Calculated properties

We ran PBE0-D3(BJ) on r²SCAN+rVV10 geometries on the reaction Zn-O + H2O → Zn-OH + H-O of one molecule with one Zn-O bond in a-ZnSnO3 (at one 2 Å bond chosen for a low-energy saddle point, where the Zn under attack has 4 O neighbours and the leaving O has 2 Zn and 1 Sn, its other bonds lying at 97° and 125° to this one) (remark: barely checked against measurements; a learned potential made the glass; other bonds change too; probably about 0.2 eV too low, to judge by coupled cluster on molecules; the search is unsure in glasses with a metal; includes a lasting rearrangement of the glass) and found that its E(TS) − E(free molecule) − E(empty glass) is 0.24 eV.
We ran r²SCAN on r²SCAN+rVV10 geometries on the reaction Si-C + HBr → Si-Br + H-C of one molecule with one Si-C bond in Si40C44H60 model of a-SiC:H at 42 at% H (3-bond average, typical sites) (remark: barely checked against measurements; the glass is a bond-switching model; probably about 0.2 eV too low, to judge by coupled cluster on molecules; many such bonds gave no path; at some sites a higher saddle may lie on the way) and found that its E(TS) − E(free molecule) − E(empty glass) is 2.90 eV and its transition-state energy above the molecule's lowest state beside the bond is 1.05 eV.
When the reaction Ge-Ge + H2S → Ge-SH + H-Ge of one molecule with one Ge-Ge bond in a-GeSe (3-bond average, typical sites) is calculated with rev-vdW-DF2 on r²SCAN+rVV10 geometries (remark: barely checked against measurements; a learned potential made the glass; probably about 0.2 eV too low, to judge by coupled cluster on molecules; many such bonds gave no path; at some sites the attacked bond doesn't fully break; at some sites it includes a lasting rearrangement of the glass), the E(TS) − E(free molecule) − E(empty glass) is 1.47 eV.
When the reaction Si-O + HCl → Si-Cl + H-O of one molecule with one Si-O bond in amorphous SiOₓ with x = 1.5 (modelled as Si44O66) (at one 1.66 Å bond picked for a low transition state, with the attacked Si bonded to 2 O and 2 Si, and the leaving O to 2 Si at an angle of 145° to the bond) is calculated with r²SCAN+rVV10 (remark: barely checked against measurements; the glass is a bond-switching model; probably about 0.2 eV too low, to judge by coupled cluster on molecules), the E(TS) − E(free molecule) − E(empty glass) is 0.23 eV and the transition-state energy above the molecule's lowest state beside the bond is 0.66 eV.
When the etch step I(g) → I (on its neighbour Ge), with the surface's Ge-Ge (the named bond) parted, which frees GeI3 (the first reaction of I• near the Ge-Ge back bond of (*Ge)GeI3) on Ge(111) covered by 1 ML H (one per top Ge atom) (surface area of 1.25 nm² per cell) is calculated with rev-vdW-DF2//r²SCAN+rVV10 (remark: r2SCAN+rVV10 missed its lab check on barriers; a barrierless path may exist; a lower path may exist; another bond may react more easily; semilocal DFT tends to lower or remove radicals' barriers; without the halogen atom's spin-orbit coupling), the ETS relative to the separated reactants is -0.14 eV.
When the reaction Hf-O + CH3OH → Hf-OCH3 + H-O of one molecule with one Hf-O bond in amorphous HfSiO4 (at one 1.98 Å bond picked for a low transition state, with the attacked Hf bonded to 6 O, and the leaving O to 1 Si and 1 Hf at an angle of 142° to the bond) is calculated with r²SCAN on r²SCAN+rVV10 geometries (remark: barely checked against measurements; a learned potential made the glass; other bonds change too; probably about 0.2 eV too low, to judge by coupled cluster on molecules; the search is unsure in glasses with a metal; the attacked bond doesn't fully break; a higher saddle may lie on the way), the E(TS) − E(free molecule) − E(empty glass) is -0.14 eV and the transition-state energy above the molecule's lowest state beside the bond is 0.37 eV.
We ran r²SCAN on r²SCAN+rVV10 geometries on the reaction C=C + NH3 → C(NH2)-CH of one molecule with one C=C bond in amorphous carbon hydrogenated to 36 at.% H (model composition C96H54) (at one 1.35 Å bond picked as typical, with the attacked C bonded to 3 C, and the double bond's other C to 1 H and 2 C at angles of 120° and 124° to the bond) (remark: barely checked against measurements; the glass is a bond-switching model; probably about 0.2 eV too low, to judge by coupled cluster on molecules) and found that its E(TS) − E(free molecule) − E(empty glass) is 3.68 eV and its transition-state energy above the molecule's lowest state beside the bond is 3.90 eV.
We ran PBE0-D3(BJ) on r²SCAN+rVV10 geometries on the reaction Si-O + H2 → Si-H + H-O of one molecule with one Si-O bond in low-density amorphous SiO2 (for one representative 1.61 Å Si–O bond, attacked Si coordinated by 4 O, leaving O by 2 Si, Si–O–Si angle 125°) (remark: barely checked against measurements; the glass is a bond-switching model; probably about 0.2 eV too low, to judge by coupled cluster on molecules; leaves out any barrier to the bond's final parting) and found that its E(TS) − E(free molecule) − E(empty glass) is 2.55 eV and its transition-state energy above the molecule's lowest state beside the bond is 2.61 eV.
We ran r²SCAN+rVV10 on the reaction Y-O + NH3 → Y-NH2 + H-O of one molecule with one Y-O bond in a-Y2O3 (one scissile bond of 2.12 Å picked for a low-energy TS, attacked Y centre bearing 5 O, departing O bearing 4 Y at 96°, 98° and 160° to the scissile bond) (remark: barely checked against measurements; a learned potential made the glass; other bonds change too; probably about 0.2 eV too low, to judge by coupled cluster on molecules; the search is unsure in glasses with a metal; the attacked bond doesn't fully break) and found that its E(TS) − E(free molecule) − E(empty glass) is -0.21 eV.
We ran r²SCAN on r²SCAN+rVV10 geometries on the reaction Si-O + HBr → Si-Br + H-O of one molecule with one Si-O bond in amorphous Si40O40N18C10H14 cell representing SiOCN with 11 at.% H (for one 1.63 Å Si–O bond chosen for its low-energy transition state, attacked Si coordinated by 4 O, leaving O by 2 Si, Si–O–Si angle 144°) (remark: barely checked against measurements; the glass is a bond-switching model; probably about 0.2 eV too low, to judge by coupled cluster on molecules) and found that its E(TS) − E(free molecule) − E(empty glass) is 0.64 eV and its transition-state energy above the molecule's lowest state beside the bond is 0.92 eV.
We ran r²SCAN on r²SCAN+rVV10 geometries on the reaction Si-O + H2S → Si-SH + H-O of one molecule with one Si-O bond in organosilicate glass (SiCOH) with CH3/Si = 1 (Si22C22O33H66 model) (one representative site, d(Si–O) = 1.62 Å, ∠Si–O–Si = 148°, attacked Si bound to 3 O + 1 C, leaving O to 2 Si) (remark: barely checked against measurements; the glass is a bond-switching model; probably about 0.2 eV too low, to judge by coupled cluster on molecules) and found that its E(TS) − E(free molecule) − E(empty glass) is 1.99 eV and its transition-state energy above the molecule's lowest state beside the bond is 2.14 eV.
When the reaction Al-O + H2O → Al-OH + H-O of one molecule with one Al-O bond in amorphous LaAlO3 (lowest found in a search over such bonds) is calculated with r²SCAN on r²SCAN+rVV10 geometries (remark: barely checked against measurements; a learned potential made the glass; probably about 0.2 eV too low, to judge by coupled cluster on molecules; the search is unsure in glasses with a metal; the molecule may have easier ways to react; the attacked bond doesn't fully break; the energy may include a settling of the glass), the E(TS) − E(free molecule) − E(empty glass) is -0.11 eV.
When the reaction Zn-O + H2 → Zn-H + H-O of one molecule with one Zn-O bond in a-InGaZnO4 (at one 1.99 Å bond picked for a low product, with the attacked Zn bonded to 4 O, and the leaving O to 1 Ga, 1 Zn and 1 In at angles of 100° and 116° to the bond) is calculated with r²SCAN on r²SCAN+rVV10 geometries (remark: barely checked against measurements; a learned potential made the glass; other bonds change too; probably about 0.2 eV too low, to judge by coupled cluster on molecules; the search is unsure in glasses with a metal; reducing the cations instead may be far more favourable; includes a lasting rearrangement of the glass), the E(TS) − E(free molecule) − E(empty glass) is 1.37 eV.
When the reaction Si-O + H2 → Si-H + H-O of one molecule with one Si-O bond in a-Hf2Si2O5N2 (one 1.61 Å Si–O bond chosen for a low transition state, attacked Si bonded to 3 O and 1 N, leaving O bonded to 1 Si and 1 Hf at 97° to the bond) is calculated with rev-vdW-DF2 on r²SCAN+rVV10 geometries (remark: barely checked against measurements; a learned potential made the glass; other bonds change too; probably about 0.2 eV too low, to judge by coupled cluster on molecules; the search is unsure in glasses with a metal; the attacked bond doesn't fully break; a higher saddle may lie on the way), the E(TS) − E(free molecule) − E(empty glass) is 1.17 eV.